At the HSE06 on r2SCAN+rVV10 geometries level, perovskite BaZrO$_{3}$ with 1 Sc substituting for Zr and 1 H interstitial per 8 formula units (configuration: lowest-energy found, stress: none, space group: Pm) (remark: not checked against measurements) shows a calculated band gap of 4.68 eV.
At the HSE06 on r2SCAN+rVV10 geometries level, layered hexagonal AlN (layers constrained to be planar) co-doped with 4.17% Si on the cation sublattice and 4.17% C on the anion sublattice (fully relaxed, single Al$_{46}$Si$_{2}$C$_{2}$N$_{46}$ SQS) (remark: this method missed its lab check) shows a calculated band gap (counting any defect levels) of 4.50 eV.
At the HSE06 on r2SCAN+rVV10 geometries level, B4 CaO with 8 Be_Ca per 16 f.u. (SG P1, 1 SQS cell, unstressed) (remark: not checked against measurements; the wurtzite cell is probably only metastable; the wurtzite cell's phonons weren't tested) shows a calculated band gap of 5.38 eV.
According to HSE06 on r2SCAN+rVV10 geometries, wurtzite AlN with Be on 16.7% of the cation sites and Zr on 16.7% of the cation sites (stress-free, one quasi-random Al32Be8Zr8N48 cell, uniform polarization reversal through the layered hexagonal structure) has a calculated band gap (at the transition state) of 1.54 eV.
According to HSE06 on r2SCAN+rVV10 geometries, the polar Pca2₁ phase of ZrO$_{2}$ with 6.25 cat.% Sn ((111) film with ε$_{xx}$ = ε$_{yy}$ = +2% in the film plane, one Zr$_{30}$Sn$_{2}$O$_{64}$ SQS supercell, homogeneous reversal via space group Pbcm, O atoms traversing the cation planes) has a calculated band gap (at the transition state) of 5.15 eV.
According to HSE06 on r2SCAN+rVV10 geometries, Na-substituted wurtzite Zn$_{0.67}$Mg$_{0.33}$O, 8.33% on cation sites, with 4.17% of O sites vacant to compensate (fully relaxed, single Zn$_{28}$Mg$_{16}$Na$_{4}$O$_{46}$ SQS) (remark: this method missed its lab check) has a calculated band gap (counting any defect levels) of 3.02 eV.
According to HSE06 on r2SCAN+rVV10 geometries, polar orthorhombic (Pca21) HfO$_{2}$ with Y on 3.12% of the cation sites and H on 1.56% of the anion sites (zero external stress, single Hf$_{31}$YO$_{63}$H SQS cell, lowest-lying free (unconstrained) switching path found, 32-f.u. cell) has a calculated band gap (at the transition state) of 5.95 eV.
According to HSE06 on r2SCAN+rVV10 geometries, SnSSe stacked AbC AcB on a SnS$_{2}$ layer, its S side down and Se side up (S-Sn-Se) (site order bottom to top, uppercase = anion, coherently strained layers) (remark: not checked against measurements) has a calculated band gap of 1.57 eV.